Calculated properties

Calculations on nitrogen replacing carbon (site 1 of 4) in ordered Si3.5Ge1.5C2 (P1) (1-in-8 replacement) with LDA yield a N(E) within ~0.4 eV of E_F of 0.166 states/eV per atom. Calculations on a neutral bismuth vacancy in LaTl2BiSe4 (P2/m) (32 atoms per supercell) with HSE06 (remark: doubtful: a missing or small moment may come from starting with too little spin, or none) yield a theoretical HOMO-LUMO gap of 0.000 eV, a total spin magnetic moment of the cell of 0.000 μB and a highest spin moment of any atom of 0.000 μB. With PBEsol, we obtain for the (010) surface of Na2CrF4 (P21/c) (4.7 Å film) a highest spin moment of any atom of 3.109 μB. Calculations on indium replacing gold in BaMgAu2Ga (I-4m2) (1-in-10 replacement) with AM05 (remark: doubtful: it includes the strain energy of another functional's geometry) yield a substitutional energy of 0.57 eV.